Computed values

* rhombohedral Cu3NiCo (R3m), (11-20) surface plane, 7.4 Å film: r²SCAN+rVV10 (remark: doubtful: it includes the strain energy of another functional's geometry) surface energy per unit area 2.44 J/m²
* hexagonal GaV4MgC2 (P-6m2), neutral C-site vacancy, 32-atom cell, from the pure elements: MACE-MPA-0 (machine-learned potential) E_f 2.50 eV
* tetragonal CaCs2I4 (I4/mmm), (100) surface plane, 12.1 Å film: HISS electron affinity (EA) 1.51 eV
* trigonal ordered Zr0.5Ti0.5N (P-3m1), neutral Ti-site vacancy, 32-atom cell: PBEsol+DMFT largest lasting magnetic moment of any d shell in the paramagnetic regime 0.103 μ_B, largest instantaneous d-electron local moment 1.388 μ_B
* tetragonal Al2GaInSb4 (P-42m): r2SCAN a 7.849 angstrom, unit-cell parameter c 3.171 angstrom
* rhombohedral AgIrLa2 (R-3m), (11-20) surface plane, 6.3 Å film: HISS (remark: doubtful: it includes the strain energy of another functional's geometry) surface energy per unit area 0.95 J/m²
* hexagonal molybdenum monoarsenide (P-6m2), (11-20) surface plane, 6.6 Å film: rMS-RPBEl electron work function 4.39 eV
* kesterite CZGeS (I-4), Se substituting for Cu (site 2 of 2), 1 in 8: r2SCAN a 5.368 angstrom, unit-cell parameter c 10.57 angstrom, relative change in volume per atom 2.746 %
* cubic Ga2Mg6N (Fm-3m): r²SCAN+D3(BJ)+SOC N(E) within ~0.2 eV of E_F 0.411 states/eV per atom
* Ti3Mo2Al2C3 (R3m), neutral Mo vacancy (site 1 of 2), 40-atom cell: r2SCAN avg. 1NN radial relaxation around the defect (+ outward, − inward) 0.023 angstrom, largest displacement magnitude among host-lattice atoms 0.081 angstrom
* orthorhombic NiRu2 (Cmcm), (001) surface plane, 4.2 Å film: r2SCAN electron work function 5.09 eV
* rhombohedral TaLaBa2O6 (R-3), In substituting for Ta, 1 in 4: r²SCAN+rVV10 calculated largest gap near E_F 3.982 eV, calculated energy gap between occupied and unoccupied states 0.000 eV
* cubic GaOsNbMg (F-43m), Sc substituting for Mg, 1 in 8: r²SCAN+rVV10 (remark: doubtful: the moment doesn't fit the electron count, so bands are partly filled on this k-mesh) calculated largest gap near E_F 0.359 eV, calculated energy gap between occupied and unoccupied states 0.000 eV
* orthorhombic NbTa2AsP2 (Amm2): r²SCAN+D3(BJ)-ATM cell volume per atom 16.2 Å³ per atom
* tetragonal ordered Ga0.75Al0.25N (I-42m), neutral Ga-site vacancy (site 2 of 2), 32-atom cell: SOGGA (remark: doubtful: the moment doesn't fit the electron count, so bands are partly filled on this k-mesh) total magnetization of the cell 0.874 μ_B, maximum local spin moment 0.145 μ_B
* orthorhombic NiPt3 (Pmmm): HSE12 magnetic moment 0.65 μ_B/atom
* orthorhombic Ni5Rh2Cr (Pbam), neutral Ni-site vacancy (site 1 of 3), 32-atom cell: r²SCAN+rVV10 N(E) within ~0.4 eV of E_F 1.301 states/eV per atom, spin polarization ratio near the Fermi energy -3.84 %, maximum local spin moment 2.095 μ_B
* tetragonal Ta4HfSi3 (I4/mcm): optB88-vdW N(E) within ~0.4 eV of E_F 0.582 states/eV per atom
* SrMgZn (P4/nmm): PBEsol+D3(BJ) (remark: doubtful: it includes the strain energy of another functional's geometry) formation energy per atom -0.12 eV/atom
* chalcopyrite copper indium selenide, Bi substituting for In, 1 in 8: r²SCAN0 calculated largest gap near E_F 1.522 eV, calculated energy gap between occupied and unoccupied states 1.522 eV [experimental value: undoped CuInSe2 (I-42d): band gap 1.04 eV (298 K)]
* cubic ordered Li2Te0.25S0.75 (Pm-3m): r2SCAN direction-averaged hole mass m_h (harmonic mean) 0.645 m₀
* hexagonal RhSr3N3 (P6_3/m), Co substituting for Rh, 1 in 4: r2SCAN ΔE_sub -0.63 eV
* rhombohedral Pt3IrSb8 (R-3): r²SCAN+SOC (remark: doubtful) N(E) within ~0.4 eV of E_F 0.384 states/eV per atom
* orthorhombic strontium hafnium oxide (Cmcm), Ru substituting for Sr (4-fold site), 1 in 8: TM (remark: doubtful: it includes the strain energy of another functional's geometry) ΔE_sub 8.89 eV
* SnHgS2 (P-1), (001) surface, 9.2 Å film: HSE06 calculated minimum direct band gap 1.325 eV
* corundum-type divanadium trioxide, S substituting for O, 1 in 24: PBEsol (remark: doubtful: the cells may be in different spin or electronic states, so their differences needn't come from the stated change) spin polarization ratio near the Fermi energy 23.89 %, total magnetization of the cell 14.97 μ_B
* La3Rh2Ag2Ge4 (Immm), Pt substituting for Ag, 1 in 6: r²SCAN+SOC (remark: doubtful: it includes the strain energy of another functional's geometry) ΔE_sub -1.73 eV
* Rb4MnBr6 (R-3c), neutral Rb vacancy (6-fold site), 44-atom cell: PBEsol total magnetization of the cell 19 μ_B, maximum local spin moment 4.413 μ_B
* PdIn (Pm-3m), Fe substituting for Pd, 12.5% Fe: mTASK N(E) within ~0.4 eV of E_F 0.308 states/eV per atom, spin polarization ratio near the Fermi energy -7.23 %, maximum local spin moment 2.920 μ_B
* monoclinic Ca2LiNSe (C2/m): PET-OMAD-S (machine-learned potential) cell volume per atom 17.9 Å³ per atom
* tetragonal WV2HfO10 (P4): HSE06 calculated largest gap near E_F 2.367 eV, calculated energy gap between occupied and unoccupied states 2.367 eV
* tetragonal Sn2HgMgP4 (I-4), Pb substituting for Sn (site 2 of 2), 1 in 8: DD-r²SCANH calculated largest gap near E_F 1.157 eV, calculated energy gap between occupied and unoccupied states 1.157 eV